| crystal | symmetry | system | theory | lattice constant a [Å] | lattice constant b [Å] | lattice constant c [Å] | mean distance from the doped site to its 2 nearest neighbours [Å] | change in volume per atom [%] |
|---|---|---|---|---|---|---|---|---|
| CsKAs2P | Fmmm, #69 | germanium atom occupying an arsenic lattice site, 1/12 substitution | r2SCAN meta-GGA | 8.709 | 9.885 | 16.39 | 2.343 | 0.651 |